{"formula": "the reaction SiN(CH3)2* → N(CH3)2* + Si* on Si-terminated TaSi2(10-12)", "xc": "rev-vdW-DF2", "remark": "not checked against measurements", "reaction energy (each species adsorbed separately) [eV]": -0.21}
{"formula": "gas-phase ligand exchange TiCpCl3 + BH3 → TiHCpCl2 + BH2Cl", "xc": "ωB97X-D3(BJ)", "reaction entropy at 298 K and 1 bar [J/(mol K)]": 5.6, "zero-point contribution to the reaction enthalpy [kJ/mol]": 1.1}
{"formula": "free-standing (110) slab of cubic (Fm-3m) ZrO2 with 5 cation layers", "case": "clean slab with symmetry constraints", "xc": "one-shot HSE06 on r2SCAN+rVV10 orbitals and geometries", "remark": "not checked against measurements", "energy of the crystal that it was cut from relative to the bulk monoclinic (P21/c) phase [meV per cation]": 174.4}
{"formula": "fluorinated m-HfO2(-111) at a coverage of 18.3 F atoms nm⁻²", "case": "N atom (bonded to 2 C and Si, and to Hf of the surface) of intact adsorbed SiMe3(NMe2), surface coverage 0.76 nm⁻²", "xc": "PBEsol ΔSCF on r2SCAN+rVV10 geometries", "remark": "not checked against measurements; the surface is metastable, as it has a lower form; a bond of the surface opens", "core-level N 1s binding-energy shift (relative to N bonded to 2 C and Si in gaseous SiMe3(NMe2)) [eV]": 2.78}
{"formula": "CH adsorbed on Si/Ti-terminated C54-TiSi2(131) (axes a < b < c)", "xc": "rev-vdW-DF2", "shortest bond from adsorbate C to surface Si [Å]": 1.85, "shortest bond from adsorbate C to surface Ti [Å]": 2.32, "C-H bond length within the adsorbate [Å]": 1.10}
{"formula": "orthorhombic (Pca2_1) Hf0.5Zr0.5O2(001) ferroelectric capacitor with W(110) electrodes at zero bias", "case": "8 cation planes thick, ordered alloy, bcc W strained to fit the film, abrupt single-domain model, polarization counted from cubic fluorite, with 1 O added for each outermost cation at its top interface, polarized toward the top interface", "xc": "HSE06 band edges on the r2SCAN+rVV10 line-up", "remark": "this method missed its lab check", "electron barrier (interface that the polarization points away from) [eV]": 1.91, "electron barrier (interface that the polarization points toward) [eV]": 1.84, "hole barrier (interface that the polarization points away from) [eV]": 3.84, "hole barrier (interface that the polarization points toward) [eV]": 3.92}
{"formula": "electron-induced dipolar dissociation of gaseous SiHF3 into H⁻ and SiF3⁺", "xc": "B2GP-PLYP-D3(BJ)//ωB97X-D3(BJ)", "remark": "not checked against measurements", "thermochemical threshold energy at 0 K [eV]": 12.77}
{"formula": "the gas-phase dissociation CuO2 → CuO + O", "xc": "r2SCAN-D4//ωB97X-D3(BJ)", "remark": "not checked against measurements; the double hybrid and the other functionals disagree; a ground state's spin is unsure", "bond dissociation energy at 0 K [eV]": 3.34}
{"formula": "cubic Y2O3", "case": "N_{O}–H_{i} complex, lowest formation energy configuration for each q", "xc": "HSE", "remark": "the pair may not be bound; not checked against measurements", "relaxation volume (charge -2, Fermi level at the valence band top) [Å³]": 8.4, "relaxation volume (charge -2, Fermi level at the conduction band bottom) [Å³]": -0.8, "slope of the formation energy with tensile biaxial strain in the (001) plane (charge -2, Fermi level at the valence band top, minimum over orientations) [meV/%]": -83, "slope of the formation energy with tensile biaxial strain in the (001) plane (charge -2, Fermi level at the valence band top, maximum over orientations) [meV/%]": -78, "slope of the formation energy with tensile strain under uniaxial stress along [110] (charge -2, Fermi level at the valence band top, minimum over orientations) [meV/%]": -50, "slope of the formation energy with tensile strain under uniaxial stress along [110] (charge -2, Fermi level at the valence band top, maximum over orientations) [meV/%]": -13}
{"formula": "gas-phase dissociative electron attachment e⁻ + HfCl2(NEtMe) → HfCl(NEtMe) + Cl⁻", "xc": "r2SCAN-D4//ωB97X-D3(BJ)", "remark": "not checked against measurements; the spin-orbit correction may lower a closed shell slightly too much", "thermochemical threshold energy at 0 K [eV]": 1.87}
{"formula": "amorphous Al2SiO5", "case": "reaction Si-O + H2O → Si-OH + H-O of one molecule with one Si-O bond, mean over 3 typical bonds", "xc": "rev-vdW-DF2 on r2SCAN+rVV10 geometries", "remark": "the same calculation in r2SCAN+rVV10 missed its lab check on reaction energies; a learned potential made the glass; the search is unsure in glasses with a metal; at some sites the attacked bond doesn't fully break", "reaction energy (from the free gas and the empty glass, negative if favourable) [eV]": 0.67}
{"formula": "Ru(0001) (clean surface)", "case": "triethylaluminium adsorbed on a full inhibitor layer of (dimethylamino)trimethylsilane (bound by SiMe3(NMe2) → SiC5H14N* + ½ H2; 1.9 per nm²), less one molecule per cell,, 1.57 nm² of surface per supercell", "xc": "optB88-vdW//r2SCAN+rVV10", "remark": "not checked against measurements", "molecular adsorption energy (negative if bound) [eV]": -2.11}